DFT results

TiHf2NbO8 (space group No. 25), Va_O⁰ (site 5 of 8), supercell size: 24 atoms by DFT (PBEsol) -> density of states within about 0.4 eV of the Fermi level 0.214 states/eV per atom
BaZnCl4 (space group No. 60), Va_Ba⁰, supercell size: 24 atoms by DFT (r2SCAN) -> net spin moment of the cell 2 μB, largest spin moment on one atom 0.243 μB
iridium monoboride (IrB) (space group No. 63), (100) surface plane, film thickness 4.0 Å by DFT (r2SCAN) -> surface energy 2.61 J/m²
AgFeO2, (001) film, about 10 Å thick (on the ordered crystal's own axes) by hybrid DFT (HSE06) (remark: doubtful: the run may have ended in a false, metastable or unconverged electronic or spin state) -> net magnetic moment 0.50 μB per atom